Simulation summary

- β-Si3N4(0001) surface terminated with 6.0 NH2 and 6.0 NH per nm², band of the N-H stretch of hydrogen-bonded NH bonded to two Si (the higher in wavenumber of 2 such; one mode per cell) at the reacting site before the step N-H* + N-Hf(NH2)3* → (N)2Hf(NH2)2* + NH3 (earlier: HfCl4 binds at N-H and loses Cl as HCl, then NH3 replaces the grafted group's Cl with NH2, releasing HCl (three times)), 1.5 nm² supercell: r²SCAN+rVV10 (remark: such values missed their lab check in r2SCAN+rVV10; rough for a hydrogen-bonded group) anharmonic vibrational frequency in the Morse approximation 3224 1/cm
- α-cristobalite SiO2(101) with a single-silanol density of 4.9 nm⁻², band of the O-H stretch of weakly hydrogen-bonded OH bonded to Si (the lower in wavenumber of 2 such; 2 modes per cell) at the reacting site before the step O-H* + MoCl5 → O-MoCl4* + HCl, 1.6 nm² supercell: r²SCAN+rVV10 (remark: such values missed their lab check in r2SCAN+rVV10; rough for a hydrogen-bonded group) anharmonic vibrational frequency in the Morse approximation 3499 1/cm
- hydroxylated α-Al2O3(0001), with 15.3 bridging OH per nm², band of the O-H stretch of weakly hydrogen-bonded OH bonded to two Al (the higher in wavenumber of 2 such; one mode per cell) at the reacting site before the step O-SiMe3* + ZnEt2 → O-ZnEt* + SiMe3Et (earlier: SiMe3(NMe2) binds at O-H and loses NMe2 as HNMe2), 1.4 nm² cell: r²SCAN+rVV10 (remark: such values missed their lab check in r2SCAN+rVV10; rough for a hydrogen-bonded group) anharmonic vibrational frequency in the Morse approximation 3699 1/cm